First-principles data

Crystal, Space group, System, Functional, Specific surface energy [J m-2]
Zr3Rh4Ga8 intermetallic, Fm-3m, (100)-oriented surface, DFT-r2SCAN, 1.60
Ti3Si (titanium silicide), P42/n, (110)-oriented surface, DFT-r2SCAN, 1.95
Zr2GaSb3 (zirconium gallium antimonide), P-4m2, (111)-oriented surface, DFT-r2SCAN, 1.07
Rb3SnBr6 (rubidium tin bromide), R-3, (32-54)-oriented surface, DFT-r2SCAN, 0.14
PdN6O14, P21/c, (10-1) surface, r²SCAN+rVV10, 0.21
SrGa2 intermetallic, P6/mmm, (10-12)-oriented surface, DFT-r2SCAN, 1.00
Mg3Zn12SnTe16, I-4m2, (116) surface, DFT-r2SCAN, 0.40
BaAuO2, C2/m, (001) surface, DFT-r2SCAN, 0.68
Nb4FeP (niobium iron phosphide), I422, (332)-oriented surface, DFT-r2SCAN, 2.46
NdMn4Si2 (neodymium manganese silicide), P42/mnm, (310)-oriented surface, DFT-r2SCAN, 1.69
Ca2Pd3Cu intermetallic, R-3m, (10-17)-oriented surface, DFT-r2SCAN, 1.20
La3 N3 O2 Si1, Fmm2, (011)-oriented surface, DFT-r2SCAN, 1.25